{"compound": "GeBiSbTe4", "space_group": "P2", "method": "PET-OMAD-S (machine-learned potential)", "ΔH_f [eV/atom]": -0.06}
{"compound": "skutterudite NiP3", "method": "r2SCAN", "remark": "doubtful: it includes the strain energy of another functional's geometry", "ΔH_f [eV/atom]": -0.33, "experiment": "formation enthalpy = -48 kcal/mol (298 K)"}
{"compound": "HfZrTi2Se8", "space_group": "Amm2", "method": "r2SCAN", "remark": "doubtful: it includes the strain energy of another functional's geometry", "ΔH_f [eV/atom]": -1.05}
{"compound": "CdPbSeTe", "space_group": "#160", "method": "PET-OMat-S (machine-learned potential)", "remark": "doubtful: it includes the strain energy of another functional's geometry", "ΔH_f [eV/atom]": -0.27}